PBEsol predicts that a (101) surface slab of Hf2Ge (about 8 Å thick, with aluminum in place of the outermost hafnium) has a mean distance to the nearest neighbour of 2.686 Å, a height between the outermost atoms of 6.587 Å and a distance from a replaced site to the nearest atom of the rest of the film of 2.562 Å.
PBE gives the (11-20) facet of trigonal HgSiN2 in P3m1 (6.3 Å thick film) (remark: doubtful: the cells may differ in a second way, such as a distortion that only some of them made, so their differences needn't come from the stated change) a mean distance to the nearest neighbour of 1.846 Å, a distance between the film's outermost nuclei of 6.501 Å and a shortest distance between two atoms of 1.755 Å.
PBE predicts that the (100) facet of tetragonal Li2AuNiO4 in I-4m2 (6.5 Å thick film) has a mean distance to the nearest neighbour of 1.986 Å, a distance between the film's outermost nuclei of 4.647 Å and a shortest distance between two atoms of 1.853 Å.
PBE+D3(BJ) predicts that an isolated sheet of Td-tungsten telluride (2 ML) has a mean distance to the nearest neighbour of 2.742 Å, a height between the outermost atoms of 11.05 Å and a mean spacing of the layers of 6.870 Å.
PBE predicts that the (110) facet of tetragonal MoGeSi in I4mm (7.0 Å thick film) has a mean distance to the nearest neighbour of 2.580 Å, a distance between the film's outermost nuclei of 4.921 Å and a shortest distance between two atoms of 2.524 Å.
PBEsol predicts that the (101) facet of ThCr2Si2-type LaCo2P2 in I4/mmm (3.5 Å thick film) has a mean distance to the nearest neighbour of 2.295 Å, a distance between the film's outermost nuclei of 2.361 Å and a shortest distance between two atoms of 2.132 Å.
PBEsol predicts that the (10-10) facet of trigonal Cu5Zn in P-3m1 (6.6 Å thick film) has a mean distance to the nearest neighbour of 2.470 Å, a distance between the film's outermost nuclei of 5.606 Å and a shortest distance between two atoms of 2.439 Å.
r²SCAN predicts that the (100) facet of orthorhombic Hg2ZnTeS2 in Imm2 (4.3 Å thick film) has a mean distance to the nearest neighbour of 2.389 Å, a distance between the film's outermost nuclei of 3.179 Å and a shortest distance between two atoms of 2.270 Å.
PBEsol gives the (110) facet of tetragonal Mo2Co2Ni in I4/mmm (5.5 Å thick film) a mean distance to the nearest neighbour of 2.464 Å, a distance between the film's outermost nuclei of 3.807 Å and a shortest distance between two atoms of 2.376 Å.
PBE gives the (100) surface of YPd2Sb2 in P4/nmm (4.5 Å film) a mean distance to the nearest neighbour of 2.713 Å, a distance between the film's outermost nuclei of 3.227 Å and a shortest distance between two atoms of 2.672 Å.
PBE gives the (10-10) facet of trigonal Mg2SnZn3S3Se3 in P31m (18.1 Å thick film) a mean distance to the nearest neighbour of 2.447 Å, a distance between the film's outermost nuclei of 17.42 Å and a shortest distance between two atoms of 2.297 Å.
PBEsol gives the (100) facet of orthorhombic TaMo in Cmmm (9.6 Å thick film) a mean distance to the nearest neighbour of 2.672 Å, a distance between the film's outermost nuclei of 7.870 Å and a shortest distance between two atoms of 2.616 Å.
PBEsol predicts that the (11-20) surface of GaN in R-3m (6.3 Å film) has a mean distance to the nearest neighbour of 1.668 Å, a distance between the film's outermost nuclei of 4.658 Å and a shortest distance between two atoms of 1.407 Å.
PBEsol gives the (110) facet of tetragonal ZrAlC2 in P4/mmm (9.1 Å thick film) a mean distance to the nearest neighbour of 2.171 Å, a distance between the film's outermost nuclei of 6.918 Å and a shortest distance between two atoms of 2.082 Å.
PBE gives the (11-20) facet of rhombohedral AgScS2 in R3m (3.8 Å thick film) a mean distance to the nearest neighbour of 2.453 Å, a distance between the film's outermost nuclei of 2.326 Å and a shortest distance between two atoms of 2.428 Å.
LDA gives the (11-20) surface of InAlNSb in R3m (3.8 Å film) a mean distance to the nearest neighbour of 2.055 Å, a distance between the film's outermost nuclei of 3.166 Å and a shortest distance between two atoms of 1.788 Å.